We ran RPBE on the chromium–vacancy pair in fcc nickel (in the most stable geometry along its diffusion pathway) and found that its local magnetic moment on the solute atom is -2.4 μB and its defect-induced change in total magnetic moment is -6.0 μB.